Calculated properties

According to hybrid DFT (HSE06), a C substitutional on P in Al₃GaP₄ (space group P4̄3m) (ordered alloy) has a shortest C–Al bond length, q = -1 of 2.00 Å and an off-center distance of the C dopant, charge state -1 of 0.02 Å.